DFT results

compound; case; method; remark; result
clean Ge(001)-(2×1); "reaction InCl3(g) → InCl2* + Cl* (dissociative adsorption; the two halves go to neighbouring atoms of two dimers in one row) at whichever two nearby dimer atoms give the lowest path (bare Ge and bare Ge), 2.56 nm² surface cell"; RPBE//r2SCAN+rVV10; "r2SCAN+rVV10 missed its lab check on barriers; a lower path may exist; a state with two lone dangling bonds may have a lower, spin-polarized form; other bonds change too; the saddle may be that of another motion"; ΔE‡_rev 0.31 eV
fluorinated monoclinic ZrO2(-111), with 18.0 F per nm²; etch step HBr(g) → Br (on 1 Zr) + H (on 1 O), with the surface's Zr-F and Zr-F formed, and O-Zr and Zr-F parted (HBr splitting its H-Br bond, starting over Zr and O), 1.33 nm² cell; r2SCAN+rVV10; "not checked against measurements; a higher saddle may lie on the way; a lower path may exist; the saddle covers only a later part of the step; the saddle covers only part of the step; the surface is metastable, as it has a lower form"; backward activation energy Ea,b 0.10 eV
otherwise clean Si (001)-2×1 surface with +3.0% in-plane lattice strain; "reaction SiH3* → SiH2* + H* (decomposition of an adsorbed fragment; the group's H moves to a surface Si atom that is two bonds from its site) at the two atoms of one dimer (Si-SiH3 and Si-H), 2.51 nm² surface cell"; HSE06-D3(BJ)//r2SCAN+rVV10; "r2SCAN+rVV10 missed its lab check on barriers; a bare dimer is flat rather than buckled in some state; a spin crossing wasn't calculated; its electronic state is in doubt; on this stretched face a flat dimer may be lower"; ΔE‡_rev 0.46 eV
AlN(10-10) surface terminated by one OH per top-layer Al and one H per top-layer N; reaction O-H* + Ti(NMe2)4 → O-Ti(NMe2)3* + HNMe2 (first ligand exchange), 0.93 nm² surface cell; RPBE//r2SCAN+rVV10; "r2SCAN+rVV10 missed its lab check on barriers; a lower path may exist; other bonds change too"; reverse activation energy from the adsorbed products 0.46 eV
α-cristobalite SiO2(101) with 4.9 single silanols per nm²; etch step (*NH)SiF3 + HCl(g) → *NH2 + SiClF3(g) (HCl breaking the last Si-N back bond), 1.63 nm² cell; RPBE//r2SCAN+rVV10; "r2SCAN+rVV10 missed its lab check on barriers; a higher saddle may lie on the way; the reference surface relaxed to a lower form; the saddle covers only a later part of the step; the saddle covers only part of the step"; reverse activation energy relative to the adsorbed products 0.11 eV
β-Si3N4(0001) with 6.0 × 10¹⁴ NH2/cm² and 6.0 × 10¹⁴ NH/cm²; "etch step (*N)SiF3 + H(g) → *N• + SiHF3(g) (H• breaking the last Si-N back bond, from the Si side; once the site has reacted with 2 HF), 1.50 nm² surface cell"; HSE06-D3(BJ)//r2SCAN+rVV10; "this method missed its lab check on barriers; a lower path may exist; any barrier to the etchant's arrival is left out; semilocal DFT tends to lower or remove radicals' barriers; the saddle covers only a later part of the step; the saddle covers only part of the step"; reverse activation energy relative to the adsorbed products 0.36 eV
SiO2 layer on Si(001) (model no. 2); Si dangling bond (backed by three Si, a centre of the Pb family) near the interface, 1.2 Å into the Si from interface 2, total charge 0, reaction: Si-H + NH3 → Si-NH2 + H2; hybrid DFT (HSE06); "one path at one site in one model; the bonds that change differ from those named; the products have a lower arrangement; not checked against measurements"; "energy of the transition state relative to the final state 0.62 eV; reaction energy 1.35 eV"
vacant O site near the interface of SiO2 on both polar faces of Al0.25Ga0.75N; 1.1 Å into the amorphous SiO2 from interface 2, the N face, (000-1), of Al0.25Ga0.75N against SiO2, total charge 0, reaction: Si-Si + H2O → Si-OH + H-Si; r2SCAN+rVV10; "one path at one site in one model; the bonds that change differ from those named; an end point may not be fully relaxed; more than one step, with one saddle converged; the path dips below its end; not checked against measurements"; energy of the transition state relative to the final state 1.55 eV
hydroxylated hexagonal La2O3(0001) with a surface OH concentration of 10.0 × 10¹⁴ cm⁻²; "reaction O-AlMeCl* + H2O → O-AlCl(OH)* + CH4 (co-reactant's ligand exchange; following O-H* + AlMe2Cl → O-AlMeCl* + CH4; the grafted Al is bonded to one O and one OH of the surface), 1.20 nm² surface cell"; rev-vdW-DF2//r2SCAN+rVV10; "r2SCAN+rVV10 missed its lab check on barriers; a higher saddle may lie on the way; the barrier may be largely the molecule's release from another site; the saddle covers only a later part of the step; the saddle covers only part of the step"; reverse activation energy from the adsorbed products 1.98 eV
fluorinated (-111)-oriented slab of monoclinic HfO2 with 18.3 × 10¹⁴ fluorine atoms per cm²; ligand transfer F* + B(OCH3)3 → OCH3* + BF(OCH3)2, which hands OCH3 to a top Hf atom (originally bonded to 5 F and 3 O), 1.31 nm² surface cell; RPBE//r2SCAN+rVV10; "r2SCAN+rVV10 missed its lab check on barriers; a higher saddle may lie on the way; other bonds change too; the barrier may be largely the molecule's release from another site; the starting site has a lower form; the surface is metastable, as it has a lower form"; reverse activation energy from the adsorbed products 0.01 eV
O vacancy close to the o-HfO2(100)/a-SiO2 heterointerface; 5.8 Å into the orthorhombic HfO2 from interface 1, total charge 0, reaction: among the atoms of the O vacancy + H2, a step that breaks Hf-H and forms Hf-H and Hf-H; DFT (r2SCAN); "one path at one site in one model; a more direct path may be much lower; a doubtful saddle; no saddle lies above both ends; not checked against measurements"; energy of the transition state relative to the final state 0.86 eV
Si_2O≡Si dangling bond near the Si(001)/HfO2 interface; 0.4 Å into the Si from interface 1, the upper (001) face of Si against HfO2, total charge 0, reaction: Si-H + NH3 → Si-NH2 + H2; RPBE; "one path at one site in one model; the products have a lower arrangement; not checked against measurements"; "energy of the transition state relative to the final state 1.31 eV; reaction energy -0.01 eV"
bare MgO(100); etch step COF2(g) → COF (on 1 Mg and 1 O) + F (on 2 Mg), with the surface's Mg-O parted (COF2 breaking its C-F bond), 1.41 nm² cell; rev-vdW-DF2//r2SCAN+rVV10; "not checked against measurements; a lower path may exist; the path starts from an adduct; the product is barely a minimum; the saddle covers only a later part of the step; the saddle covers only part of the step; the saddle may be that of another motion"; backward activation energy Ea,b 0.01 eV
near-interface oxygen vacancy in the HfO2/Ga-terminated GaAs(001) stack; 0.1 Å into the GaAs from interface 1, the upper cation-terminated (001) face of GaAs against HfO2, total charge 0, reaction: the O vacancy + H2 → 2 H on its cations; RPBE; "one path at one site in one model; the products have a lower arrangement; not checked against measurements"; "energy of the transition state relative to the final state 0.97 eV; reaction energy 0.53 eV"
near-interface N dangling bond back-bonded to two Si for Si2N2O on Si(001); 4.7 Å into the amorphous Si2N2O from interface 2, total charge 0, reaction: N• + H2 → N-H + H; hybrid DFT (HSE06); "one path at one site in one model; the released atom ends up bonded, not free; not checked against measurements"; energy of the transition state relative to the final state 1.17 eV
a regular O atom near the interface of SiO2 on the polar faces of 4H-SiC; 0.9 Å into the amorphous SiO2 from interface 1, the Si face, (0001), of 4H-SiC against SiO2, total charge +1, reaction: H in a bond of the channel → H on the interface's O; DFT (r2SCAN); "one path at one site in one model; not checked against measurements"; energy of the transition state relative to the final state 1.11 eV